DFT results

When YScFe4 (F-43m) is calculated with r2SCAN, the yttrium 4d occupation number per atom is 2.5, the mean energy of the filled yttrium 4d states measured from the Fermi level is -1.78 eV, the scandium 3d occupation number per atom is 1.9, the mean energy of the filled scandium 3d states measured from the Fermi level is -1.28 eV, the iron 3d occupation number per atom is 6.8 and the mean energy of the filled iron 3d states measured from the Fermi level is -1.96 eV.
When La2Rh2PtSi3 (Amm2) is calculated with r2SCAN, the lanthanum 5d occupation number per atom is 2.1, the mean energy of the filled lanthanum 5d states measured from the Fermi level is -2.88 eV, the lanthanum 4f occupation number per atom is 0.2, the mean energy of the filled lanthanum 4f states measured from the Fermi level is -2.19 eV, the rhodium 4d occupation number per atom is 8.3 and the mean energy of the filled rhodium 4d states measured from the Fermi level is -3.28 eV.
We ran r2SCAN on SrInGa (C2/m) and found that its indium 5s occupation number per atom is 1.2, its mean energy of the filled indium 5s states measured from the Fermi level is -5.99 eV, its indium 5p occupation number per atom is 2.4, its mean energy of the filled indium 5p states measured from the Fermi level is -2.73 eV, its gallium 4s occupation number per atom is 1.2 and its mean energy of the filled gallium 4s states measured from the Fermi level is -6.61 eV.
When La2AuAs (Cmcm) is calculated with r2SCAN+rVV10, the lanthanum 5d occupation number per atom is 2.1, the lanthanum 4f occupation number per atom is 0.2, the mean energy of the filled lanthanum 4f states measured from the Fermi level is -2.08 eV, the gold 5d occupation number per atom is 9.5, the mean energy of the filled gold 5d states measured from the Fermi level is -4.95 eV and the arsenic 4s occupation number per atom is 1.5.
We ran r2SCAN on GdNiGe (Pnma) and found that its germanium 4s occupation number per atom is 1.4, its mean energy of the filled germanium 4s states measured from the Fermi level is -8.81 eV, its germanium 4p occupation number per atom is 3.1 and its mean energy of the filled germanium 4p states measured from the Fermi level is -2.68 eV.
When Nb5IrPt4 (P4/mmm) is calculated with r2SCAN, the niobium 4d occupation number per atom is 4.2, the mean energy of the filled niobium 4d states measured from the Fermi level is -2.58 eV, the iridium 5d occupation number per atom is 7.8, the mean energy of the filled iridium 5d states measured from the Fermi level is -3.30 eV, the platinum 5d occupation number per atom is 8.8 and the mean energy of the filled platinum 5d states measured from the Fermi level is -4.16 eV.
We ran r2SCAN+U on ZnNiScO4 (C2/c) and found that its oxygen 2p occupation number per atom is 5.1 and its O 2p-band center vs. VBM (occupied states) is -2.93 eV.
We ran r2SCAN on Pd14CuSn (Amm2) and found that its palladium 4d occupation number per atom is 9.3, its mean energy of the filled palladium 4d states measured from the Fermi level is -2.52 eV, its copper 3d occupation number per atom is 9.8, its mean energy of the filled copper 3d states measured from the Fermi level is -2.20 eV, its tin 5s occupation number per atom is 1.3 and its mean energy of the filled tin 5s states measured from the Fermi level is -8.30 eV.
When Na2Cu2ThS4 (C2/m) is calculated with r2SCAN, the copper 3d occupation number per atom is 9.7, the Cu 3d-band center vs. VBM (occupied states) is -2.08 eV, the thorium 6d occupation number per atom is 2.4, the thorium 5f occupation number per atom is 0.7, the Th 5f-band center vs. VBM (occupied states) is -2.09 eV and the sulfur 3p occupation number per atom is 4.8.
When TiCoNiSi (F-43m) is calculated with r2SCAN, the titanium 3d occupation number per atom is 3.0, the mean energy of the filled titanium 3d states measured from the Fermi level is -2.98 eV, the cobalt 3d occupation number per atom is 7.9, the mean energy of the filled cobalt 3d states measured from the Fermi level is -2.70 eV, the nickel 3d occupation number per atom is 8.9 and the mean energy of the filled nickel 3d states measured from the Fermi level is -2.82 eV.
When La3RuSn2 (Pnma) is calculated with r2SCAN, the lanthanum 5d occupation number per atom is 2.1, the mean energy of the filled lanthanum 5d states measured from the Fermi level is -1.69 eV, the lanthanum 4f occupation number per atom is 0.2, the mean energy of the filled lanthanum 4f states measured from the Fermi level is -1.23 eV, the ruthenium 4d occupation number per atom is 7.4 and the mean energy of the filled ruthenium 4d states measured from the Fermi level is -1.71 eV.
When BaPd3 (R-3m) is calculated with r2SCAN, the barium 5p occupation number per atom is 5.9, the mean energy of the filled barium 5p states measured from the Fermi level is -13.12 eV, the palladium 4d occupation number per atom is 9.5 and the mean energy of the filled palladium 4d states measured from the Fermi level is -2.25 eV.
We ran r2SCAN on Na2AgMgF6 (P2_1/c) and found that its silver 4d occupation number per atom is 9.3, its Ag 4d-band center vs. VBM (occupied states) is -2.23 eV, its fluorine 2p occupation number per atom is 5.8 and its F 2p-band center vs. VBM (occupied states) is -2.55 eV.
When CaNp4O12 (C2/m) is calculated with r2SCAN+U, the neptunium 6d occupation number per atom is 1.5, the Np 6d-band center vs. VBM (occupied states) is -3.91 eV, the neptunium 5f occupation number per atom is 3.6, the Np 5f-band center vs. VBM (occupied states) is -1.96 eV, the oxygen 2p occupation number per atom is 4.5 and the O 2p-band center vs. VBM (occupied states) is -2.96 eV.
We ran r2SCAN on LaRh2Ge2 (P4/nmm) and found that its lanthanum 5d occupation number per atom is 2.1, its mean energy of the filled lanthanum 5d states measured from the Fermi level is -2.71 eV, its lanthanum 4f occupation number per atom is 0.2, its mean energy of the filled lanthanum 4f states measured from the Fermi level is -1.88 eV, its rhodium 4d occupation number per atom is 8.4 and its mean energy of the filled rhodium 4d states measured from the Fermi level is -2.77 eV.
We ran r2SCAN+U on BaLaCr2O8 (C2) and found that its chromium 3d occupation number per atom is 3.9, its mean energy of the filled chromium 3d states measured from the Fermi level is -5.77 eV, its oxygen 2p occupation number per atom is 4.7 and its mean energy of the filled oxygen 2p states measured from the Fermi level is -4.41 eV.